Simulation summary

| Crystal | Theory | Result |
|---|---|---|
| P-3m1 Ge2Sb2Te5(0001) on P-3m1 CaZn2As2(0001) | r2SCAN+rVV10 with HSE06 band edges | valence band offset of the film with respect to the substrate -0.494 eV; conduction band offset of the film with respect to the substrate -1.38 eV |
| Pnma Pt3Ge2(100) on Immm K2PtS2(001) | r2SCAN+rVV10 | minimum atom–atom distance between film and substrate 2.39 Å; interface dipole Δ 4.04 eV |